N2 precursor or reactant on a fluorinated monoclinic ZrO2(-111) surface with 18.0 fluorine atoms per nm² (associative (non-dissociative) adsorption at 0.75 nm⁻²) was studied in RPBE-D3//r2SCAN+rVV10 (remark: not checked against measurements; the surface is metastable, as it has a lower form), where its adsorption energy (negative if bound) equals -0.06 eV.
SiMe2(NMe2)2 adsorbed on Si0.5Ge0.5(100), with OH on each dimer's Si and H on its Ge, on alternate sides of the row (associative (non-dissociative) adsorption at 0.82 nm⁻²) was studied in r2SCAN+rVV10 (remark: not checked against measurements; one random arrangement of the alloy), where its adsorption energy (negative if bound) equals -0.90 eV.